Within DFT (r2SCAN), Lu6VSb2 in P-62m is found to have a volume of 26 Å³/atom.

Within DFT (r2SCAN), Al1 C1 Na1 in P6_3/mmc, #194 is found to have a volume of 15 Å³/atom.

Ca2 O7 Se2 in P-1, #2 was studied in r²SCANh, where its volume equals 14 Å³/atom.

Within r²SCAN+rVV10, In1 O8 Sb2 Tl1 in Imm2, #44 is found to have a volume of 13 Å³/atom.